Simulation summary

rock-salt HfC (110) (film thickness 11.5 Å) was studied in PBE, where its mean nearest-neighbor separation equals 2.263 Å, its film thickness t from the outermost nuclear positions equals 9.762 Å and its minimum interatomic distance equals 2.180 Å.